Simulation summary

With HSE, we obtain for a neutral O-site vacancy (V_{O}) in Au5O2Rb7 in Immm (28-atom supercell) (remark: doubtful: a label or description may not fit the structure that was computed) a calculated largest gap near EF of 0.269 eV and a calculated energy gap between occupied and unoccupied states of 0.269 eV.
Calculations on a Rh atom occupying a Co lattice site (Rh_{Co}) (site 1 of 2) in Co3MgO6 in C2/m (1/9 substitution) with BEEF-vdW yield a DOS near EF (about ±0.4 eV) of 0.693 states/eV per atom, a DOS spin polarization near EF of -35.81 %, a total magnetization of the cell of 2.966 μB and a largest single-site spin moment (m_max) of 0.382 μB.
Calculations on CdI4V in C2/m with rVV10 yield a calculated energy band gap of 0.35 eV.
Calculations on a two-dimensional crystal of β-CoH2O2 (1 ML) with HSE yield a total magnetic moment per atom of 0.60 μ_B/atom.